Simulation summary

When the band of the C-C stretch of CH bonded to two C and Hf (the higher in wavenumber of 2 such; 2 modes per cell) at the reacting site after the step O-Hf(C5H5)(NMe2)(OH)* + H2O → O-Hf(C5H5)(OH)2* + HNMe2 (earlier: HfCp(NMe2)3 binds at O-H and loses NMe2 as HNMe2, then H2O replaces the grafted group's NMe2 with OH, releasing HNMe2) on α-cristobalite SiO2(101) with 4.9 single silanols per nm² (1.6 nm² cell) is calculated with r2SCAN+rVV10 (remark: the product may have lower forms), the mean bond length ⟨r⟩ of the stretching bonds is 1.417 Å and the axial component of the bond's Cartesian interatomic force constant is 28.8 eV/Å².